Simulation summary

1. GdOSn (P4/nmm, #129): MS-PBEl density of states within about 0.2 eV of the Fermi energy 0.204 states/eV per atom, spin polarisation of the electronic states near the Fermi level 3.49 %, maximum site-projected spin moment 6.818 Bohr magnetons